Simulation summary

At the WC level, the (100) surface of Ta2NbAl9 [C2/m] (12.7 Å film) shows an E$_{vac}$ − E$_F$ of 3.95 eV.

According to r2SCAN meta-GGA, a (010) slab of WMo$_2$ [C2/m, monoclinic] (film 8.9 angstroms in thickness) has an E$_{vac}$ − E$_F$ of 4.76 eV.

According to DFT (PBE), As substituting for Te in a sheet of Sb2Se2Te (1 in 7) has an E$_{vac}$ − E$_F$ of 5.46 eV.

At the r2SCAN+rVV10 level, the (11-20) surface of RuPt [P-6m2] (6.8 Å film) shows an E$_{vac}$ − E$_F$ of 5.09 eV.

At the DFT (PBEsol) level, the (0001) surface of trigonal Te [P3121] (7.9 Å film) shows an E$_{vac}$ − E$_F$ of 4.66 eV. Experiment gives Te (A8, P3121) a work function of 4.73 eV (thermionic).

At the r2SCAN meta-GGA level, the (100) surface of Co2ZrSi2 [I4/mmm] (7.4 Å film) shows an E$_{vac}$ − E$_F$ of 4.54 eV.

According to DFT (PBE), a (001) slab of rock-salt cadmium oxide (film 11.9 angstroms in thickness) has an E$_{vac}$ − E$_F$ of 5.00 eV.

At the DFT (PBE) level, a (010) slab of CoFe [P2$_1$/m, monoclinic] (film 8.0 angstroms in thickness) shows an E$_{vac}$ − E$_F$ of 4.84 eV.

According to DFT (PBE), the (100) surface of RuO2 [P42/mnm] (11.2 Å film) has an E$_{vac}$ − E$_F$ of 5.69 eV. In the lab, RuO2 (P42/mnm) shows a work function of 4.9 eV.

According to DFT-LDA, an ultrathin sheet of ZrMoS$_4$ [Pmmn, orthorhombic] (layer count 2) has an E$_{vac}$ − E$_F$ of 6.39 eV.

According to PBE+D3(BJ), a sheet of MnGa2S4 [R3m] (1 layer) (remark: doubtful) has an E$_{vac}$ − E$_F$ of 5.58 eV.

At the DFT (PBE) level, a (100) slab of ZrTiSi$_2$ [Pmn2$_1$, orthorhombic] (film 7.5 angstroms in thickness) shows an E$_{vac}$ − E$_F$ of 3.72 eV.

At the rev-vdW-DF2 level, a sheet of 1T-CrTe2 [P-3m1] (2 layers) shows an E$_{vac}$ − E$_F$ of 5.25 eV.

According to DFT (PBE), the (100) surface of LuNi2B2C [I4/mmm] (6.9 Å film) has an E$_{vac}$ − E$_F$ of 4.17 eV.

According to DFT-LDA, a slab cut parallel to the (100) plane of WNb (around 10 angstroms thick, outermost niobium swapped out for tantalum) has an E$_{vac}$ − E$_F$ of 4.27 eV.

According to DFT-LDA, an ultrathin sheet of FeNbO$_2$Se$_2$ [P2/m, monoclinic] (layer count 2) has an E$_{vac}$ − E$_F$ of 5.53 eV.